Simulation summary

With PBEsol, we obtain for Pd replacing Pt (Pd_Pt) (site 1 of 2) in Ni3Ti-type TiPt₃ (1 in 24) a density of states within about 0.4 eV of the Fermi level of 0.540 states/eV per atom.